Calculations on silver at the strontium position in SrZrO3 (Pnma) (1-in-8 replacement) with r²SCAN+D3(BJ)-ATM yield a calculated widest gap near the Fermi level of 3.692 eV and a calculated gap between filled and empty levels of 0.525 eV.

With DFT (PBEsol), we obtain for magnesium at the indium position in Ag4InBi (F-43m) (1-in-4 replacement) (remark: doubtful) a substitution energy of -0.4 eV.

Calculations on ordered Hf0.5Ti0.5Zr2Ga2 (P4/m) with DFT-LDA yield a density of states within about 0.4 eV of the Fermi level of 1.065 states/eV per atom, a spin polarisation near the Fermi level of -0.58 % and a largest spin moment on one atom of 0.712 μB.

With r²SCAN+D4, we obtain for a (110) slab of LiPF6 (Fm-3m) (12.9-Å-thick slab) a surface energy of 0.3 J/m².

With r2SCAN meta-GGA, we obtain for gadolinium at the barium position (10-fold site) in BaIrO3 (C2/c) (1-in-6 replacement) a density of states within about 0.4 eV of the Fermi level of 0.457 states/eV per atom, a spin polarisation near the Fermi level of -31.15 %, a net spin moment of the cell of 11.72 μB and a largest spin moment on one atom of 6.756 μB.

With DFT (PBEsol), we obtain for MgYPd5AsP (P4mm) a longitudinal speed of sound in a polycrystal of 4.845 km/s, a transverse speed of sound in a polycrystal of 2.288 km/s and an elastic Debye temperature of 304.0 K.

With r2SCAN meta-GGA, we obtain for tantalum at the titanium position in TiPtGa (P63/mmc) (1-in-12 replacement) a density of states within about 0.4 eV of the Fermi level of 0.615 states/eV per atom.

Calculations on ordered Cs0.5Rb0.5Ag3Te0.5S1.5 (Cm) with HSE06 hybrid DFT yield a density of 4.385 g/cm³, a mean distance to the nearest neighbour of 2.619 Å, a lattice constant a of 16.58 Å, a lattice constant b of 5.954 Å, a lattice constant c of 10.62 Å and a β of the conventional cell of 128.1 °.